Pnma CaZrO3 (010)/Amm2 KNbO3 (100) interface, lattice match 3; r2SCAN+rVV10 with HSE06 band edges; valence-band edge of the film above that of the substrate 0.334 eV; conduction-band edge of the film above that of the substrate 2.68 eV
P4bm Ba2TiSi2O8 (100)/R-3m B6O (10-11) interface; r2SCAN+rVV10 with HSE06 band edges; valence-band edge of the film above that of the substrate -2.89 eV; conduction-band edge of the film above that of the substrate 0.171 eV